Task: estimate the DFT-PBEsol result for the (10-10) AuCu3Sn4 surface (P-3m1, no. 164) (7.2 Å film).
Answer: average DOS within approximately ±0.2 eV of the Fermi level 0.526 states/eV per atom

Task: estimate the DFT-PBEsol result for the (1 1 1) Cu surface (4.1 Å film).
Answer: average DOS within approximately ±0.2 eV of the Fermi level 0.352 states/eV per atom

Task: estimate the DFT (LDA) result for the (1 1 0) Heusler MnNi2Ge surface (Fm-3m, no. 225) (6.1 Å film).
Answer: average DOS within approximately ±0.2 eV of the Fermi level 0.553 states/eV per atom, DOS spin polarization near EF -9.08 % and maximum site-projected spin moment 4.094 μ_B

Task: estimate the DFT-PBEsol result for the (1 1 0) AuLiGa surface (F-43m, no. 216) (10.6 Å film).
Answer: average DOS within approximately ±0.2 eV of the Fermi level 0.442 states/eV per atom